DFT results

We ran PBE0-D3(BJ)//ωB97X-D3(BJ) on the gas-phase dissociative ionization e⁻ + ScFCl2 → ScFCl + Cl⁺ + 2 e⁻ (remark: not checked against measurements) and found that its thermochemical threshold energy at 0 K is 18.14 eV.
We ran r²SCAN+rVV10//rev-vdW-DF2 on the fragmentation of surface-bound Mo(NH)F$_3$ into surface-bound MoF$_3$ and NH on the (001) face of beta-Mo$_2$N terminated by molybdenum and nitrogen (remark: this method puts whole depositions too far uphill) and found that its reaction energy (each species adsorbed separately) is 0.68 eV.
When an isolated slab with 4 metal-atom layers built from bulk ferroelectric Pca21 ZrO$_2$ in the (100) orientation (bulk P along [001], H$_2$O surface density of 2 per 26 Å² on each of the two faces) is calculated with r²SCAN+rVV10 (remark: the same calculation in HSE06 missed its lab check; sensitive to the arrangement of H; the k-mesh can miss a band edge), the ionisation energy (from the bulk band edge, mean of both faces) is 6.28 eV.
When an O atom (bonded to 1 Ga and 3 Zn; 2.80 Å from the defect) at interstitial H (charge -1; as a hydroxyl; nearest metals Zn at 2.3 Å, Zn at 2.4 Å, Ga at 2.5 Å, Zn at 2.5 Å and Zn at 2.6 Å) in amorphous Ga-Zn-O with Ga:Zn = 1:5 is calculated with r²SCAN (remark: not checked against measurements; a learned potential made the glass; it may ionize in a larger cell; metals trap two of the electrons, and in HSE06 such forms are almost never as stable as charge +1; includes a lasting rearrangement of the glass; without the cell's charged background, about 0.2 eV higher per unit of positive charge; with the core hole its sign may differ), the initial-state O 1s binding-energy shift (relative to its element's mean in the defect-free film) is 0.66 eV and the initial-state O 1s binding-energy shift (relative to the same atom without the defect) is 0.11 eV.
When Rh(CH$_2$CHCH$_2$)$_3$* → Rh(CH$_2$CHCH$_2$)$_2$* + CH$_2$CHCH$_2$* on NH-precovered Rh(111) (3.8 NH/nm²) (1.57 nm² surface supercell) is calculated with harmonic transition-state theory on rev-vdW-DF2 (remark: this method missed its lab check on clean surfaces' barriers; any barrier to entering the layer is left out; only an estimate, as no saddle converged; may be too fast, as any rise to the separated fragments isn't counted), the log10 of the reaction probability per collision from the gas (300 °C, if the layer doesn't block it) is -0.2.
We ran RPBE ΔSCF on r²SCAN+rVV10 geometries on a Si atom (bonded to 3 C and N) of intact adsorbed SiMe3(NMe2) on clean Si-Co-Si trilayer-terminated CoSi$_2$(111) (θ = 0.91 nm⁻²) (remark: its lab check passed, but had no case like this; the hole is probably overscreened in this small cell) and found that its core-level Si 2p3/2 binding energy (from the Fermi level, calibrated to one measured line) is 101.23 eV and its core-level Si 2p3/2 binding-energy shift (relative to the substrate's own line) is 1.74 eV.
When the step in which adsorbed RuF₅ and adsorbed H react to give adsorbed RuF₄ and adsorbed HF on Ru(0001) is calculated with rev-vdW-DF2 (remark: this method puts whole depositions too far uphill), the reaction energy (each species adsorbed separately) is 0.43 eV.
We ran r²SCAN on HSE06 geometries on an iron interstitial defect in corundum (Al$_2$O$_3$) (charge -1, spin 1/2, about C1 symmetry, nucleus: O with 3 Al at 1.82 to 1.89 Å and 1 Fe at 1.86 Å, 1.86 Å from the atom with the most spin) (remark: this charge is never the stable one; in a test radical the isotropic part was over 25% off the all-electron value) and found that its isotropic ¹⁷O hyperfine coupling a is 23.9 MHz and its axial ¹⁷O hyperfine coupling b (A∥ = a + 2b) is 7.19 MHz.